## Al3GaTe2SeS [P3m1, no. 156]
PBE+D3(BJ) results
electron effective mass: 0.44 m_0

## Al3PAs2 [P3m1, no. 156], neutral As vacancy defect (VAs) (site 1 of 2), 54-atom simulation cell
r2SCAN+D4 results
maximum atom-resolved spin moment: 0.067 Bohr magnetons